| formula | symmetry | method | result |
|---|---|---|---|
| Cu2Sb3 | R-3c | r2SCAN | plasma frequency 5.85 eV; RMS Fermi velocity 8.65 ×10⁵ m/s; resistivity–mean free path product (ρλ) 13.2 ×10⁻¹⁶ Ω m²; lowest Drude plasma frequency 5.82 eV; maximum plasma energy ħω_p 5.91 eV; figure of merit ρλ along the optimal transport axis 12.8 ×10⁻¹⁶ Ω m² |
| RuCoY2Si2 | P-4m2 | r2SCAN | ⟨V_Bader⟩(Y) 16.9 Å³; ⟨V_Bader⟩(Co) 13.7 Å³; ⟨V_Bader⟩(Ru) 19.1 Å³; ⟨V_Bader⟩(Si) 21.2 Å³ |
| Pt2Sb | Aea2 | r2SCAN | reflectivity at 450 nm 56 %; reflectivity at 550 nm 58 %; reflectivity at 633 nm 59 %; reflectivity at 650 nm 59 % |
| ZnPt9Pd2 | P4/mmm | r2SCAN | ⟨V_Bader⟩(Pd) 13.5 Å³; ⟨V_Bader⟩(Pt) 16.0 Å³; ⟨V_Bader⟩(Zn) 9.6 Å³ |
| Cd3(BO3)(PO4) | Pna21 | r2SCAN | electron effective mass me* along the b direction 0.38 m0; me*[001] 0.39 m0; conduction-band effective mass along a 0.46 m0 |
| AlRu4Hf2Sc | R-3m | r2SCAN | real part of the dielectric function at 633 nm 8.4; imaginary dielectric function ε2(633 nm) 12 |
| YbCsS2 | R-3m | r2SCAN+rVV10 | Yb 5d projected DOS at the Fermi level (states/eV per Yb atom) 0.006; Yb 4f projected DOS at the Fermi level (states/eV per Yb atom) 1.25; S 3p projected DOS at the Fermi level (states/eV per S atom) 0.18 |
| ordered Sr0.5Ca0.5Ni | Amm2 | r2SCAN | imaginary part of the dielectric constant due to interband transitions at 0.5 eV 28; imaginary part of the dielectric constant due to interband transitions at 0.75 eV 22; imaginary part of the dielectric constant due to interband transitions at 1 eV 21; imaginary part of the dielectric constant due to interband transitions at 1.25 eV 18; imaginary part of the dielectric constant due to interband transitions at 1.5 eV 16; imaginary part of the dielectric constant due to interband transitions at 2 eV 14 |
| L21 SnCo2Sc | - | r2SCAN | unscreened free-electron (Drude) plasma energy 3.77 eV; lowest-energy plasmon 14.96 eV; absorptance averaged over the solar spectrum in the opaque limit 51 %; fraction of daylight transmitted by a 10-nm-thick film 25 %; mean interband ε″ (800–2500 nm) 17 |
| AgPd3Ca4 | P4/mmm | r2SCAN | reflectivity at 450 nm 50 %; reflectivity at 550 nm 70 %; reflectivity at 633 nm 78 %; reflectivity at 650 nm 78 % |
| ZnPd2Am2 | Immm | r2SCAN | imaginary part of the dielectric constant due to interband transitions at 3 eV 8.8; imaginary part of the dielectric constant due to interband transitions at 5 eV 6.6 |
| SbAs3 | Pmmn | r2SCAN | mean interband ε″ (800–2500 nm) 42 |
| Ir8Fe | I4/mmm | r2SCAN | plasma frequency 5.35 eV; RMS Fermi velocity 4.12 ×10⁵ m/s; resistivity–mean free path product (ρλ) 8.00 ×10⁻¹⁶ Ω m²; lowest Drude plasma frequency 5.32 eV; maximum plasma energy ħω_p 5.40 eV; figure of merit ρλ along the optimal transport axis 7.43 ×10⁻¹⁶ Ω m² |
| CuCrO2 (copper(I) chromite) | R-3m | r2SCAN+U shifted to the HSE06 gap | long-wavelength refractive index 2.40; ε_inf 5.75; RI at 589 nm 2.53; static electronic birefringence 0.201; optical anisotropy Δn (589 nm) 0.259; V-number 14 |
| Ho2InGe2 | P4/mbm | r2SCAN | unscreened free-electron (Drude) plasma energy 3.70 eV; minimum Drude plasma frequency over polarization directions 3.57 eV; lowest-energy plasmon 14.54 eV; plasmonic FOM (−Re ε/Im ε) at 633 nm 0.05; absorptance averaged over the solar spectrum in the opaque limit 44 %; fraction of daylight transmitted by a 10-nm-thick film 22 % |
| YMg5In6 | Immm | r2SCAN | stiffness coefficient c44 23.6 GPa; stiffness coefficient c55 27.0 GPa; stiffness coefficient c66 18.6 GPa |